Simulation summary

Q: What does SevenNet-l3i5 (machine-learned potential) give for a (100)-oriented surface of Y4CSn2 (space group No. 139) (thickness t = 4.7 Å)?
A: The surface energy σ is 0.88 J/m².

Task: estimate the r2SCAN+rVV10 result for a (100)-oriented surface of YLaO2Te (space group No. 107) (thickness t = 8.0 Å).
Answer: surface energy σ 1.11 J/m²

Q: What does DFT (r2SCAN) give for the (010) surface of NbW4Mo (space group Amm2) (4.7 Å film)?
A: The surface energy σ is 3.73 J/m².

Task: estimate the BEEF-vdW result for a (10-10)-oriented surface of SnIrLu (space group No. 189) (thickness t = 6.4 Å) (remark: doubtful: it includes the strain energy of another functional's geometry).
Answer: surface energy σ 1.39 J/m²

Q: What does PET-MAD-S 1.6 (machine-learned potential) give for the (10-10) surface of ScZr8 (space group P6/mmm) (7.4 Å film)?
A: The surface energy σ is 2.00 J/m².

Q: What does DFT-PBEsol give for a (010)-oriented surface of NiRuMo (space group No. 11) (thickness t = 8.4 Å)?
A: The surface energy σ is 2.78 J/m².

Q: What does BLYP give for a (110)-oriented surface of IrNbTaTi (space group No. 216) (thickness t = 6.7 Å) (remark: doubtful: it includes the strain energy of another functional's geometry)?
A: The surface energy σ is 1.77 J/m².

Q: What does SG4 give for a (010)-oriented surface of Ga5NPAs3 (space group No. 8) (thickness t = 7.6 Å) (remark: doubtful: it includes the strain energy of another functional's geometry)?
A: The surface energy σ is 0.60 J/m².

Q: What does PET-MAD-S 1.6 (machine-learned potential) give for a (110)-oriented surface of AuPdZr4 (space group No. 123) (thickness t = 4.7 Å)?
A: The surface energy σ is 1.72 J/m².

Task: estimate the DFT (r2SCAN) result for a (100)-oriented surface of La2SbO2 (space group No. 139) (thickness t = 8.0 Å).
Answer: surface energy σ 0.87 J/m²

Task: estimate the HISS result for a (110)-oriented surface of CaIrO3-type magnesium metasilicate (thickness t = 10.3 Å) (remark: doubtful: it includes the strain energy of another functional's geometry).
Answer: surface energy σ 1.63 J/m²

Q: What does DFT (r2SCAN) give for the (101) surface of CaLaCo4P4 (space group P4/mmm) (3.5 Å film)?
A: The surface energy σ is 1.32 J/m².

Task: estimate the SOGGA result for a (001)-oriented surface of BiZr8 (space group No. 139) (thickness t = 6.3 Å) (remark: doubtful: it includes the strain energy of another functional's geometry).
Answer: surface energy σ 1.66 J/m²

Q: What does DFT (LDA) give for a (100)-oriented surface of Pt2CoZr (space group No. 139) (thickness t = 7.8 Å) (remark: doubtful: it includes the strain energy of another functional's geometry)?
A: The surface energy σ is 2.72 J/m².

Q: What does DFT-PBEsol give for a (100)-oriented surface of CuNpPO (space group No. 129) (thickness t = 7.4 Å)?
A: The surface energy σ is 1.54 J/m².

Q: What does rev-vdW-DF2 give for a (100)-oriented surface of PtCuCaGe2 (space group No. 119) (thickness t = 8.4 Å) (remark: doubtful: it includes the strain energy of another functional's geometry)?
A: The surface energy σ is 1.03 J/m².

Q: What does SevenNet-l3i5 (machine-learned potential) give for a (100)-oriented surface of InAgAuPd (space group No. 119) (thickness t = 6.2 Å)?
A: The surface energy σ is 0.84 J/m².

Task: estimate the PET-OMat-S (machine-learned potential) result for the (010) surface of Ca3Mg2Ga (space group Cmmm) (16.1 Å film).
Answer: surface energy σ 0.54 J/m²

Q: What does PET-OMat-S (machine-learned potential) give for a (010)-oriented surface of Sn2Pd2La (space group No. 12) (thickness t = 3.4 Å)?
A: The surface energy σ is 1.10 J/m².

Q: What does PET-MAD-S 1.6 (machine-learned potential) give for a (100)-oriented surface of AlIn4As2Sb3 (space group No. 44) (thickness t = 8.9 Å)?
A: The surface energy σ is 0.50 J/m².

Q: What does DFT (LDA) give for a (100)-oriented surface of Ir2Si (space group No. 62) (thickness t = 10.5 Å) (remark: doubtful: it includes the strain energy of another functional's geometry)?
A: The surface energy σ is 3.15 J/m².

Q: What does DFT (r2SCAN) give for a (11-20)-oriented surface of ordered MgS0.5Te0.5 (space group No. 160) (thickness t = 12.8 Å)?
A: The surface energy σ is 0.35 J/m².

Task: estimate the DFT-PBEsol result for a (110)-oriented surface of ordered Mg0.5Zn0.5Sc (space group No. 225) (thickness t = 9.7 Å).
Answer: surface energy σ 1.20 J/m²

Q: What does r2SCAN+rVV10 give for a (100)-oriented surface of SnNi6Se2 (space group No. 107) (thickness t = 5.5 Å) (remark: doubtful: it includes the strain energy of another functional's geometry)?
A: The surface energy σ is 1.54 J/m².